Calculated properties

WHCl5* dissociation to WCl5* + H* at the (110) surface of tungsten by rev-vdW-DF2 (remark: the saddle is mainly another motion than the bond's breaking) => W-H separation at the saddle point for the dissociating bond 1.83 Å, abs(ν_imag) at the TS, rigid slab 250 1/cm, net Bader charge on the adsorbate in the activated complex -1.87 e, zero-point energy correction to the forward activation energy -0.03 eV
α-cristobalite SiO2(101) with 4.9 single silanols per nm², band of the Si-O stretch of O bonded to Hf and Si (one mode per cell) at the reacting site after the step O-H* + Hf(OMe)4 → O-Hf(OMe)3* + MeOH, 1.6 nm² cell by r2SCAN+rVV10 (remark: such values missed their lab check in r2SCAN+rVV10; the product may have lower forms) => harmonic frequency 1044 1/cm, harmonic wavenumber with deuterium substituted for hydrogen 1033 1/cm
pseudomorphic Al/Au(100), 1 ML by r2SCAN+rVV10 => Φ 4.89 eV, shortest adlayer–Au(substrate) interatomic distance, first adlayer 2.73 Å, mean Bader charge per first-layer atom 0.92 e, top-layer spin magnetic moment per atom (Hirshfeld, absolute value) 0.00 Bohr magnetons
gas-phase ion-pair formation e⁻ + SiMeBr → SiMe⁺ + Br⁻ + e⁻ by PBE0-D3(BJ)//ωB97X-D3(BJ) (remark: not checked against measurements) => thermochemical threshold at 0 K 7.67 eV
non-crystalline In-Zn oxide of metal composition In:Zn = 1:1, O atom (bonded to 2 In and 2 Zn; 3.24 Å from the defect) at interstitial H (charge +1; as a hydroxyl; nearest metals Zn at 2.3 Å, Zn at 2.5 Å, In at 2.7 Å, Zn at 2.7 Å and In at 2.9 Å) by r2SCAN (remark: not checked against measurements; a learned potential made the glass; includes a lasting rearrangement of the glass; without the cell's charged background, about 0.2 eV higher per unit of positive charge; with the core hole its sign may differ) => initial-state O 1s core-level binding energy shift relative to the O average in the defect-free film 0.20 eV, O 1s binding energy shift in the initial-state approximation, relative to the same atom without the defect -0.13 eV
low-density amorphous structure of InGaZnO4 at 5.24 grams per cubic centimetre, Zn atom (bonded to 3 O at 1.86 to 1.91 Å), non-defective cell, melt-quench realization 8 by r2SCAN (remark: such values missed their lab check; a learned potential made the glass) => zinc-67 quadrupolar coupling C_Q 54.2 MHz, asymmetry parameter of the nuclear quadrupole interaction 0.18
aqueous conversion of [Ni(C4H3O6)(H2O)3]⁻ (octahedral, triplet, ligand bound by 1 alcohol O and 2 carboxyl O, protonated at alcohol O) to [Ni(C4H3O6)(H2O)3]⁻ (octahedral, triplet, ligand bound by 1 alcohol O, 1 alcohol OH and 1 carboxyl O, protonated at coordinated alcohol O), ligand, in any protonation state: L-tartrate by ωB97M-V/SMD//B3LYP-D4 with no outer waters (remark: not checked against measurements) => standard ΔG at 25 °C 4.4 kJ/mol
the gas-phase dissociation HfCpMe → HfMe + Cp by ωB97M-V//ωB97X-D3(BJ) (remark: not checked against measurements; spin-contaminated) => bond strength (BDE, 0 K) 4.36 eV
oxygen interstitial defect in a-In-Zn-O, In/Zn = 5/1, at a site where it rests at charge 0 as a peroxide ion, with O bonded to In at 2.31 Å, In at 2.36 Å, In at 2.42 Å, and O bonded to Zn at 2.06 Å, In at 2.20 Å, In at 2.39 Å by HSE06 (remark: a learned potential made the glass; not checked against measurements, and a related check on crystals missed; the RPA puts such levels lower in energy; one site in one model) => (0/2−) charge transition level below the CBM 0.31 eV
elementary step cyclo[C(CH(CH3)2)CH(O)CHC(CH2)CHCH]* -> cyclo[C(C(CH3)2)CH(O)CHC(CH2)CHCH]* + H* on the Ru(0001) surface by rev-vdW-DF2 (remark: not checked against measurements) => surface reaction energy ΔE, each adsorbate in its own cell -0.04 eV
perovskite SrTiO3:Ba (3 Ba_Sr per 4 f.u.), lowest arrangement found, (001) film at +1% biaxial strain, space group Pmm2 by PBEsol (remark: not checked against measurements; for one orientation of the dopants) => strain energy relative to the unstrained cell 4.0 meV per formula unit, average in-plane stress (tensile positive) 1.2 GPa
a single Cu adatom at an A step (with a square microfacet), with W in every second site of its edge, of Cu(111) by r2SCAN+rVV10 (remark: the slab's magnetism may be an artefact; the added element's arrangement is assumed) => ΔE(terrace → step foot) -0.974 eV